Task: estimate the r²SCAN+rVV10 result for CH on S's site in free-standing monolayer 2H-WS2 (remark: a carrier spreads over the cell; a lower bound, as the guest's own compounds aren't counted; not checked against measurements).
Answer: formation energy in the neutral charge state in the W-rich limit, with C referenced to graphite and H to gas-phase H2 1.29 eV and formation energy in the neutral charge state in the S-rich limit, with C referenced to graphite and H to gas-phase H2 2.56 eV